Calculated properties

Crystal & Space group & Theory & Remark & Result \\
\hline
PbCdF4 & P4/mmm & PBEsol & - & calculated smallest direct gap 3.543 eV \\
TaTiW$_{2}$ & #225 & vdW-DF2 & without LO-TO splitting & highest zone-center phonon frequency 240 cm-1 \\